Computed values

La3YZn3Ga (space group R3m, #160) by LDA => density of states within about 0.4 eV of the Fermi level 0.903 states/eV per atom
KInH (space group R-3m, #166), neutral In vacancy defect (Vac_In), supercell size: 24 atoms by r²SCANh (remark: doubtful) => net spin moment of the cell 0.500 μB, largest spin moment on one atom 0.033 μB
MgMnRhPt (space group F-43m) by LDA => net magnetic moment 1.04 μB per atom
Ti2Co3Ni4Al5 (space group P4mm, #99), Ir at the Co position (Ir_Co) (site 2 of 3), x_Ir = 16.7% by r2SCAN => density of states within about 0.4 eV of the Fermi level 0.644 states/eV per atom
Sn2Ge3 (space group Cm), neutral Sn vacancy (site 4 of 4), 30-atom cell by LDA => density of states within about 0.4 eV of the Fermi level 0.250 states/eV per atom
Fe4Pt4Ni (space group I4/mmm), (100) surface, 8.1 Å film by EAM (force field) => surface energy 2.91 J/m²
Pd3Cu3Sn2 (space group Pmm2), neutral Cu-on-Pd antisite (site 2 of 2), 32-atom cell, from the pure elements by HSE06 (remark: doubtful: it includes the strain energy of another functional's geometry) => formation energy 0.73 eV
Zr2Ta2WC5 (space group Cm, #8), neutral Zr vacancy defect (Vac_Zr) (site 2 of 2), supercell size: 30 atoms by PBEsol => density of states within about 0.4 eV of the Fermi level 0.267 states/eV per atom
Hf2ZrTiSe8 (space group C2/m), sheet, 1 layer by HSE06+D3 => theoretical smallest direct gap 0.850 eV
SnPt2S2Se4 (space group P3m1), neutral S-on-Pt antisite (next to 6 Se), 36-atom cell by HSE12 => theoretical widest gap near the Fermi level 0.489 eV, theoretical gap between filled and empty levels 0.489 eV
NaMnCl3 (sodium manganese trichloride) (space group R-3, #148), (10-11) surface plane, 21.6-Å-thick slab by HSE06 => ionization potential 6.97 eV
Rh5Zn4Si (110) surface (space group P4/mmm, #123), 8.3-Å-thick slab by r²SCAN+SOC => density of states within about 0.2 eV of the Fermi level 0.511 states/eV per atom
Cu2ZnGeTe4 (space group I-42m, #121), Pb at the Cu position (Pb_Cu), 1-in-8 replacement by PET-MAD-S 1.6 (machine-learned potential) => substitution energy 1.02 eV
Ti2TaRu6Al3 (space group P-3m1, #164), neutral Ru vacancy defect (Vac_Ru) (next to 4 Al, 3 Ta and 1 Ti), 36-atom simulation cell, with respect to the elemental phases by SCAN+rVV10 (remark: doubtful: it includes the strain energy of another functional's geometry) => formation energy 2.92 eV
Rh5Cu (space group C2/m, #12) by MACE-MPA-0 (machine-learned potential) => shear modulus (Hill average) 111.6 GPa, Young's modulus (Hill average) 291.2 GPa, Poisson's ratio (Hill average) 0.304, longitudinal speed of sound in a polycrystal 5.853 km/s, transverse speed of sound in a polycrystal 3.104 km/s, elastic Debye temperature 430.5 K
AgCuZnGeTe4 (space group I-4, #82), Cd at the Ag position (Cd_Ag), x_Cd = 20% by r2SCAN => density of states within about 0.4 eV of the Fermi level 0.179 states/eV per atom
Ti3Sn (space group Pm-3m, #221), Zr at the Sn position (Zr_Sn), 1-in-8 replacement by PBEsol => density of states within about 0.4 eV of the Fermi level 1.370 states/eV per atom
Hf3Ti2Se8Te2, S substituting for Se (site 1 of 8) in a sheet, 1 in 16 by HSE12s => theoretical gap between filled and empty levels 0.189 eV
La3Mn2N5 (100) surface (space group Immm, #71), 3.6-Å-thick slab by PBEsol (remark: not the ground state) => theoretical band gap 0.00 eV
TiSiO4 (titanium orthosilicate) (space group I4_1md, #109) by AM05 (remark: doubtful: it includes the strain energy of another functional's geometry) => formation energy -2.78 eV per atom
Pd2Ag5 (space group C2/m, #12), neutral antisite Pd on the Ag sublattice (Pd_Ag) (site 1 of 3), supercell size: 28 atoms by r2SCAN => density of states within about 0.4 eV of the Fermi level 0.262 states/eV per atom
Ti6Bi2N (0001) surface (space group P-3m1, #164), 9.6-Å-thick slab by HSE06 => work function 3.97 eV
Ag2AuVSe4 (space group P-42m, #111) by HSE06 => hole mass (harmonic mean over directions) 0.542 m_e
C15 ZrMo2 (space group Fd-3m), Sc substituting for Zr, 1 in 8 by r2SCAN => substitution energy 0.41 eV
K2SCl6 (space group Fm-3m, #225) by HSE06 => volume 26.6 Å³ per atom
La2Cu2O5 (space group C2/m, #12) by PBEsol+DMFT => largest instantaneous moment of a d shell 0.852 μB
Cr2AlC (space group R-3m) by r2SCAN => volume 11.2 Å³ per atom
Zr3Fe2Si3 (space group Cmcm, #63), Ge at the Si position (Ge_Si) (next to 2 Fe and 7 Zr), 1-in-18 replacement by PBEsol => density of states within about 0.4 eV of the Fermi level 0.830 states/eV per atom
Mg3AgCu2 (space group P4/mmm), neutral Cu vacancy, 24-atom cell, from the pure elements by LDA (remark: doubtful: it includes the strain energy of another functional's geometry) => formation energy 0.40 eV
Ga3Al2BAs6 (space group P3m1), Ge substituting for Al (site 1 of 2), 1 in 6 by PBEsol => substitution energy 1.50 eV
LaPd2GeSb (space group Cmme, #67), Pb at the Ge position (Pb_Ge), 1-in-6 replacement by optB88-vdW => density of states within about 0.4 eV of the Fermi level 0.461 states/eV per atom
WMoS2Te2 (space group Pm, #6), atomically thin sheet, N = 3 layers by r²SCAN+rVV10 (remark: doubtful) => electron affinity 5.07 eV